Simulation summary

We ran PBE0-D3(BJ)/SMD//B3LYP-D4 with 12 explicit outer waters on the aqueous equilibrium [AlF2(H2O)4]⁺ + F⁻ ⇌ [AlF3(H2O)3] + H2O (remark: the same calculation in ωB97M-V/SMD missed its lab check; the method's mean absolute error on like measurements is 2.2 log units) and found that its log10 of the association constant at 25 °C is 3.9.